{"formula": "second transition state in the aqueous oxidation of the Si-H bond of Si-H at a corner of a ten-atom cage cut from silicon and capped with H, as on a (111) face (a cluster model of silicon) by H2O2 with NH3", "case": "3 further explicit waters, etchant at 1 mol/L, its parts already together, multistep oxidation; at this point: H-O forms, Si-H breaks, O-O breaks and H transfer", "xc": "B3LYP-D4/C-PCM", "silicon–hydrogen separation along the bond to the leaving group [angstrom]": 1.588, "magnitude of the imaginary vibrational frequency [cm⁻¹]": 658}
{"formula": "the gas-phase ligand exchange SiH2Br2 + SiH4 → SiH3Br + SiH3Br", "xc": "ωB97X-D3(BJ)", "newly formed Si–H bond distance in the product [angstrom]": 1.48, "Mayer's bond order for the new silicon-hydrogen bond in the reaction product": 0.95, "newly formed Si–Br bond distance in the product [angstrom]": 2.21, "Mayer's bond order for the new silicon-bromine bond in the reaction product": 1.13, "Hirshfeld charge at the Si center of the product [e]": 0.31}